First-principles data

crystal; system; functional; remark; segregation energy from the ninth to the fourth atomic layer (under a dimer row), negative if favourable [eV]
clean strained Si(001)-(2×1), ε∥ = +1.5%; neutral Al atom on Si's site, lateral cell area of 2.44 nm²; HSE06-D3(BJ)//r2SCAN+rVV10; "r2SCAN+rVV10 missed its lab check; a bare dimer is flat rather than buckled in some state; includes a rearrangement of the surface; its electronic state is in doubt; may include the trapping of the dopant's carrier; on this stretched face a flat dimer may be lower"; -0.28
clean Si(001)-(2×1) with a top layer of Ge; neutral S atom on Si's site, lateral cell area of 2.36 nm²; RPBE//r2SCAN+rVV10; "r2SCAN+rVV10 missed its lab check; includes a rearrangement of the surface; may include the trapping of the dopant's carrier"; -1.22